Q: What does r2SCAN give for an O atom (bonded to 2 Ga and 2 Zn; 2.66 Å from the defect) at an O vacancy with one H 3.5 Å away (charge -1; as H on metal; the missing O was bonded to 1 In and 3 Zn; the metals nearest to the vacant site are In at 1.6 Å, In at 1.8 Å, Zn at 2.0 Å, Zn at 3.6 Å and In at 3.9 Å) in a-InGaZnO4 model prepared by cooling at 270 K/ps (remark: not checked against measurements; a learned potential made the glass; metals trap two of the electrons, and in HSE06 such forms are almost never as stable as charge +1; includes a lasting rearrangement of the glass; without the cell's charged background, about 0.2 eV higher per unit of positive charge; with the core hole its sign may differ)?
A: The initial-state O 1s binding-energy shift (relative to its element's mean in the defect-free film) is 0.05 eV and the initial-state O 1s binding-energy shift (relative to the same atom without the defect) is 0.19 eV.

Task: estimate the r2SCAN result for an O atom (bonded to 3 Ga and 1 Zn; 2.86 Å from the defect) at interstitial H (charge +1; as a hydroxyl; nearest metals Ga at 2.5 Å, Ga at 2.5 Å, Ga at 2.8 Å, Ga at 2.8 Å and In at 3.0 Å) in non-crystalline In–Ga–Zn oxide with [In]:[Ga]:[Zn] = 1:4:1 (remark: not checked against measurements; a learned potential made the glass; without the cell's charged background, about 0.2 eV higher per unit of positive charge; with the core hole its sign may differ).
Answer: initial-state O 1s binding-energy shift (relative to its element's mean in the defect-free film) 0.38 eV and initial-state O 1s binding-energy shift (relative to the same atom without the defect) 0.06 eV

Task: estimate the r2SCAN result for an O atom (bonded to 2 Ga and 1 Zn; 3.46 Å from the defect) at interstitial H (charge -1; as H on metal; nearest metals Ga at 1.6 Å, Ga at 1.7 Å, Ga at 2.8 Å, Ga at 3.0 Å and Ga at 3.1 Å) in amorphous Ga-Zn oxide (Ga:Zn = 5:1) (remark: not checked against measurements; a learned potential made the glass; usually not the lowest form at this charge; without the cell's charged background, about 0.2 eV higher per unit of positive charge; with the core hole its sign may differ).
Answer: initial-state O 1s binding-energy shift (relative to its element's mean in the defect-free film) 0.19 eV and initial-state O 1s binding-energy shift (relative to the same atom without the defect) 0.00 eV

Task: estimate the r2SCAN result for an O atom (neighbours Ga at 1.91 Å (which has 4 O), Zn at 2.02 Å (4 O), In at 2.16 Å (6 O), In at 2.37 Å (6 O)) in non-crystalline In–Ga–Zn oxide with [In]:[Ga]:[Zn] = 3:2:1 (pristine, quenched model 7) (remark: not checked against measurements; a learned potential made the glass).
Answer: initial-state O 1s binding-energy shift (relative to its element's mean in the defect-free film) 0.53 eV

Q: What does r2SCAN give for an O atom (bonded to 3 In; 2.80 Å from the defect) at an O vacancy holding one H (charge +1; as H on metal; the missing O was bonded to 2 In and 2 Zn; nearest metals Zn at 2.2 Å, Zn at 2.3 Å, In at 2.3 Å, In at 2.6 Å and In at 3.0 Å) in amorphous In-Zn oxide (In:Zn = 2:1) (remark: not checked against measurements; a learned potential made the glass; without the cell's charged background, about 0.2 eV higher per unit of positive charge; with the core hole its sign may differ)?
A: The initial-state O 1s binding-energy shift (relative to its element's mean in the defect-free film) is -0.04 eV and the initial-state O 1s binding-energy shift (relative to the same atom without the defect) is 0.19 eV.

Q: What does r2SCAN give for an O atom (bonded to 2 Ga and 2 Zn; 3.65 Å from the defect) at interstitial H (charge -1; as a hydroxyl; nearest metals Zn at 2.4 Å, Ga at 2.5 Å, Ga at 2.6 Å, Zn at 2.7 Å and Ga at 3.0 Å) in amorphous Ga-Zn oxide (Ga:Zn = 1:1) (remark: not checked against measurements; a learned potential made the glass; metals trap two of the electrons; includes a lasting rearrangement of the glass; without the cell's charged background, about 0.2 eV higher per unit of positive charge; with the core hole its sign may differ)?
A: The initial-state O 1s binding-energy shift (relative to its element's mean in the defect-free film) is -0.16 eV and the initial-state O 1s binding-energy shift (relative to the same atom without the defect) is -0.21 eV.

Q: What does r2SCAN give for an O atom (bonded to 3 Ga; 3.64 Å from the defect) at interstitial H (charge -1; as a hydroxyl; nearest metals Ga at 2.5 Å, Ga at 2.5 Å, Ga at 2.6 Å, Ga at 2.6 Å and Ga at 3.0 Å) in amorphous InGaO_x (In/Ga = 1/5) (remark: not checked against measurements; a learned potential made the glass; metals trap two of the electrons, and in HSE06 such forms are almost never as stable as charge +1; without the cell's charged background, about 0.2 eV higher per unit of positive charge; with the core hole its sign may differ)?
A: The initial-state O 1s binding-energy shift (relative to its element's mean in the defect-free film) is -0.27 eV and the initial-state O 1s binding-energy shift (relative to the same atom without the defect) is 0.01 eV.

Q: What does r2SCAN give for an O atom (bonded to 2 In and 1 Ga; 3.65 Å from the defect) at an O vacancy (charge +2; the missing O was bonded to 3 In; nearest metals In at 2.5 Å, In at 2.6 Å, In at 2.9 Å, Ga at 3.1 Å and In at 3.2 Å) in amorphous InGaO_x (In/Ga = 3/1) (remark: not checked against measurements; a learned potential made the glass; includes a lasting rearrangement of the glass; without the cell's charged background, about 0.2 eV higher per unit of positive charge; with the core hole its sign may differ)?
A: The initial-state O 1s binding-energy shift (relative to its element's mean in the defect-free film) is 0.53 eV and the initial-state O 1s binding-energy shift (relative to the same atom without the defect) is 0.01 eV.

Task: estimate the r2SCAN result for an O atom (bonded to 4 In; 3.93 Å from the defect) at interstitial H (charge -1; as H on metal; nearest metals In at 2.1 Å, In at 2.2 Å, In at 2.4 Å, In at 2.5 Å and In at 3.2 Å) in amorphous In2O3 (remark: not checked against measurements; a learned potential made the glass; usually not the lowest form at this charge; includes a lasting rearrangement of the glass; without the cell's charged background, about 0.2 eV higher per unit of positive charge; with the core hole its sign may differ).
Answer: initial-state O 1s binding-energy shift (relative to its element's mean in the defect-free film) -0.19 eV and initial-state O 1s binding-energy shift (relative to the same atom without the defect) 0.08 eV